First-principles data

When tetragonal V4Rh4Ga2BiSb (I-4, #82) (using the Nb4Rh4Ga2BiSb cell parameters) is calculated with DFT (PBEsol), the lowest ω_opt(Γ) (< 0 if imaginary) is 65.84 cm^-1.